DFT results

crystal & symmetry & system & method & result \\
\hline
rhombohedral AuMn2C(11-20) surface & R-3m, #166 & 4.3 Å thick layer & DFT (PBEsol) & WF 4.48 eV \\
monoclinic Ga4HgP4Se & Cm, #8 & As_P defect (site 1 of 4), on 1 of 12 sublattice sites & DFT (PBEsol) & substitution energy E_sub 0.15 eV \\